With r2SCAN, we obtain for LaPd2GaSi in P4/nmm a 4s orbital population per Ga atom (occupied states) of 1.1, a band center ε_4s − E_F of occupied Ga states of -6.33 eV, a 4p orbital population per Ga atom (occupied states) of 2.1, a band center ε_4p − E_F of occupied Ga states of -2.73 eV, a 3p orbital population per Si atom (occupied states) of 2.8 and a band center ε_3p − E_F of occupied Si states of -3.17 eV.
Calculations on SrCaB5O9Cl·H2O in P1 with r2SCAN yield an elastic constant C44 of 29.4 GPa, an elastic constant C55 of 63.3 GPa, an elastic constant C66 of 62.4 GPa, an elastic constant C14 of 1.7 GPa, an elastic constant C15 of -5.0 GPa and an elastic constant C16 of -9.7 GPa.
Calculations on KLiPbF6 in P-31c with r2SCAN yield a 2p orbital population per F atom (occupied states) of 5.6 and a fluorine 2p band centre (filled states only, valence band top at zero) of -0.79 eV.
With r2SCAN shifted to the HSE06 gap, we obtain for NaCl2F8 in C2/c a static refractive index n(0) of 1.98, an optical dielectric constant of 3.93, a refractive index n (λ = 589 nm) of 1.55, a long-wavelength Δn of 0.266, a double refraction for 589 nm light of 1.981 and a direct absorption onset at α = 1 μm⁻¹ of 1.31 eV.
With r2SCAN, we obtain for Sc4Ru3Sn in R-3m a width of the energy range where the principal components of Re ε differ in sign of 0.00 eV and an average interband ε₂ between 800 and 2500 nm of 37.
With HSE06, we obtain for KFe3(HPO4)2(H2PO4)F2 in C2/c a computed direct band gap of 3.84 eV.
With r2SCAN shifted to the HSE06 gap, we obtain for Ba2BiV2O7(PO4) in P2_1/c a static refractive index n(0) of 1.98, an optical dielectric constant of 3.91, a refractive index n (λ = 589 nm) of 2.03, a long-wavelength Δn of 0.092, a double refraction for 589 nm light of 0.106 and an Abbe number V_d of 28.
With r2SCAN, we obtain for Y4Ge7 in C222_1 (remark: metallic, and in good metals electrons carry most of the heat) a bulk-to-shear modulus ratio of 1.76, a longitudinal wave velocity of 4.76 km s⁻¹, a transverse acoustic velocity of 2.71 km s⁻¹, a mean sound speed of 3.01 km s⁻¹, a Debye temperature T_D of 323 K and a theoretical minimum κ_L of 0.74 W m-1 K-1.
With r2SCAN+U, we obtain for LiCuVO4 in Imma a minimum V–O interatomic distance of 1.67 Å, a minimum Cu–O interatomic distance of 1.97 Å and a minimum Li–O interatomic distance of 2.08 Å.
Calculations on CaP3O9 in C222_1 with r2SCAN yield a m*_DOS (electrons) of 5.9 m0, an electron effective density of states (Nc) at 300 K of 3.6e+20 cm^-3, a gap to the next-higher conduction band in the same spin channel of 0.00 eV, an effective mass of a hole (m*_h) of 9.4 m0, a m_h* (DOS) of 6.2 m0 and a VB effective density of states at 300 K of 3.9e+20 cm^-3.
Calculations on Zr3TiSb2 in Immm with r2SCAN yield a largest sphere-integrated spin magnetic moment of 0.82 Bohr magnetons.
Calculations on C20H6F12O12S4 in P-1 with r2SCAN+rVV10 yield an electron band mass of 15.00 m0.